optB88-vdW run on Hf6 Ir1 Sb2 in P31m, Pb(Sb) center, 1 in every 6 substituted (remark: doubtful: it includes the strain energy of another functional's geometry) finished: substitution energy = 1.40 eV